Computed values

According to PBE+D3(BJ), BiAsN2F2 in C2/c has a volume per atom of 15.6 Å³ per atom.
At the HSE06@PBE level, SnGeBi4Te8 in C2/m, No. 12 shows a calculated minimum vertical band gap of 0.686 eV.